First-principles data

As2S3, sheet by DFT-LDA → CBM effective mass 0.87 m_0
α-Li2O(111) surface, slab thickness = 10.7 Å by r2SCAN meta-GGA → E_vac − E_VBM 4.14 eV
NaTlGa2Te4 (I422) by DFT (PBEsol) → volume 28.5 A^3/atom
wurtzite ZnSe by HSE06@PBE → calculated bandgap energy 2.40 eV; vs experiment: band gap 2.8 eV (wurtzite, 300 K, direct)